Calculated properties

crystal  space group  method  electronic DOS in a window of about ±0.4 eV centered on the Fermi energy [states/eV per atom]
TiGeSi  F222  LDA  0.375